Calculated properties

[DFT-r2SCAN] LiIrAs2O6 [R3]: me* = 1.03 m0
[DFT (LDA)] ordered Si0.5Ge0.5BiSe3 [P31m] (remark: doubtful: the gap is so narrow that the bands may be inverted): me* = 0.11 m0
[DFT-PBEsol] Mg2InPN4 [Pmn2_1]: mean atomic volume = 12 Å^3/atom
[DFT (LDA)] CsPbO6I [P312]: ⟨ε∞⟩ = 3.368, mean long-wavelength refractive index = 1.835